First-principles data

At the GGA-PBEsol level, monoclinic Ge₃Si₆C (No. 8) shows a heat of formation of 0.2 eV atom⁻¹.

According to PET-MAD-S 1.6 (machine-learned potential), tetragonal Th₂Zn (No. 140) has a heat of formation of -0.2 eV atom⁻¹.

According to PET-OMAD-S (machine-learned potential), hexagonal ScHfSi (No. 194) has a heat of formation of -0.6 eV atom⁻¹.

According to GGA-PBEsol, orthorhombic W₂GeSi₃ (No. 65) has a heat of formation of -0.3 eV atom⁻¹.

According to r2SCAN meta-GGA, GeCSi10 (Cm) (remark: doubtful: it includes the strain energy of another functional's geometry) has a heat of formation of 0.1 eV atom⁻¹.

According to MS2, monoclinic HfSnS₂Se₂ (No. 10) (remark: doubtful: it includes the strain energy of another functional's geometry) has a heat of formation of -0.9 eV atom⁻¹.

At the GGA-PBEsol level, orthorhombic AgBiTeCl₂ (No. 63) shows a heat of formation of -0.5 eV atom⁻¹.

At the GGA-PBEsol level, RhCoNi3 (Imm2) shows a heat of formation of 0.0 eV atom⁻¹.